SrW0.65Mo0.35O4 (I41/a, tetragonal), random alloy by r2SCAN => V/N 14.7 Å³ per atom
(Bi0.9585Eu0.0415)2Te3 (R-3m, rhombohedral), random alloy by r²SCAN+rVV10 => V/N 35.0 Å³ per atom